Computed values

N12 predicts that a (11-20)-oriented surface of rhombohedral SrPdNiZn (R3m) (8.5 Å film) has an E_vac − EF of 3.1 eV.
GGA-PBEsol predicts that tetragonal Ag2CuSbTe4 (I-42m) has a density of states N(E) averaged over approximately EF ± 0.2 eV of 0.441 states/eV per atom, a polycrystalline shear modulus in the Voigt-Reuss-Hill approximation of 10.92 GPa, a Young's modulus E in the Hill approximation of 30.57 GPa, a second-order elastic constant C11 of 61.59 GPa, a second-order elastic constant C12 of 44.90 GPa and a second-order elastic constant C13 of 45.90 GPa.
GGA-PBEsol gives tetragonal Sr4ZnIn (P4/mmm) a bulk modulus B0 of 20 GPa.
GGA-PBEsol predicts that the (100) surface of ZrNbSb (Pnma) (11.0 Å film) has a density of states N(E) averaged over approximately EF ± 0.2 eV of 0.733 states/eV per atom.
r²SCAN predicts that HfGeO4 (P21212) has an orientationally averaged effective hole mass (harmonic average) of 1.581 m0.
HSE predicts that the (100) surface of MgHg4STe4 (I-4m2) (6.8 Å film) has a calculated band gap of 1.3 eV.
PET-OMAD-S+D3(BJ) (machine-learned potential) predicts that monoclinic InGa5Se5S (Cm) has a polycrystalline shear modulus in the Voigt-Reuss-Hill approximation of 22.76 GPa, a Young's modulus E in the Hill approximation of 56.97 GPa and an isotropic Poisson ratio (VRH) of 0.252.
r²SCAN predicts that a (110)-oriented surface of tetragonal cadmium selenide (P42/mnm) (7.9 Å film) has a specific surface energy of 0.3 J/m².
HSE gives a (100) film of YAu (about 11 Å thick) a density of states N(E) averaged over approximately EF ± 0.2 eV of 0.560 states/eV per atom.
OFR2 gives Nb2CuAl3 (P63/mmc) a formation energy of -0.4 eV atom⁻¹.
r²SCAN gives monoclinic Cu4CoSn2S7 (C2) (remark: not the ground state) a net spin moment of 0.2 μB per atom.
r²SCAN gives a gallium atom occupying a titanium lattice site (Ga(Ti)) in tetragonal HfTiN2O (I4mm) (1 in 5) a ΔE_sub of 5.6 eV.